Simulation summary

DFT (PBEsol) predicts that HfCoNiSi₂ (I4̄m2) has a formation energy of -0.81 eV/atom.
DFT (PBE) gives PbSnSSe (Pmm2) a formation energy of -0.48 eV/atom.
PW91 gives Zn2Hg2SeTe3 (Pmm2) (remark: doubtful: it includes the strain energy of another functional's geometry) a formation energy of -0.35 eV/atom.
MACE-MPA-0 (machine-learned potential) predicts that BaAl2PbO6 (R32) has a formation energy of -2.33 eV/atom.
r2SCAN+rVV10 predicts that Sr₂HfGeO₆ (Fm3̄m) has a formation energy of -3.16 eV/atom.
PBE+U gives NiInF₅ (Cmcm) a formation energy of -2.49 eV/atom.
DFT (PBEsol) predicts that gallium antimonate (P3₁21) (remark: doubtful: it includes the strain energy of another functional's geometry) has a formation energy of -1.25 eV/atom.
DFT (PBEsol) predicts that NbVN₂ (Pmm2) has a formation energy of -1.28 eV/atom.
DFT (r2SCAN) gives TlHgCl₃ (Pm3̄m) a formation energy of -0.88 eV/atom.
DFT (PBE) gives MgFeF₄ (Cmmm) a formation energy of -2.78 eV/atom.
rev-vdW-DF2 gives WMoTe₄ (Cc) a formation energy of -0.15 eV/atom.
r2SCAN+D4 gives InGaSe₃ (C2/m) (remark: doubtful: it includes the strain energy of another functional's geometry) a formation energy of -0.54 eV/atom.
PBEsol+D3 predicts that AlB2N3 (P-6m2) (remark: doubtful: it includes the strain energy of another functional's geometry) has a formation energy of -0.54 eV/atom.
DFT (PBEsol) gives Pd₃Au₂NiSn₂ (Pmm2) a formation energy of -0.28 eV/atom.
DFT (PBEsol) predicts that TiGe₃O₆ (P4/mmm) has a formation energy of -1.67 eV/atom.
revPBE predicts that Hg₄TeSeS₂ (Cm) has a formation energy of -0.36 eV/atom.
MS2 predicts that lanthanum aluminium oxide (P3m1) (remark: doubtful: it includes the strain energy of another functional's geometry) has a formation energy of -2.77 eV/atom. As measured, La2Al2O6 (R-3c) has a formation enthalpy of -3588 kJ/mol, or -3.7185 eV/atom (298 K).
DFT (PBEsol) gives A15 Nb3Ga (Pm-3n) a formation energy of -0.22 eV/atom.
PBE+D3(BJ) gives BiSbSe2 (P3m1) a formation energy of -0.30 eV/atom.
PBE+D3(BJ) gives NaHP₂O₆ (R32) (remark: doubtful: it includes the strain energy of another functional's geometry) a formation energy of -1.24 eV/atom.
MACE-MPA-0+D3(BJ) (machine-learned potential) predicts that LuSi₂TaO₈ (I4̄) has a formation energy of -3.18 eV/atom.
DFT (r2SCAN) gives Y2NiSiS6 (P4/mmm) a formation energy of -1.01 eV/atom.
PBE+D3 predicts that PbSnBi₂ (R3m) (remark: doubtful: it includes the strain energy of another functional's geometry) has a formation energy of 0.19 eV/atom.
SCAN gives ScInN₂ (Pm) (remark: doubtful: it includes the strain energy of another functional's geometry) a formation energy of -1.02 eV/atom.